[DD-RSH-CAM] ordered Ga0.75Al0.25P (space group No. 215), O_P, alloy with an ordered atomic arrangement: r_min(O–Al), charge state q = +1 = 1.83 Å, O displacement from the ideal lattice site, charge state +1 = 0.40 Å, r_min(O–Al), charge state q = 0 = 1.82 Å, O displacement from the ideal lattice site, charge state 0 = 0.56 Å, r_min(O–Al), charge state q = -1 = 1.72 Å, O displacement from the ideal lattice site, charge state -1 = 0.83 Å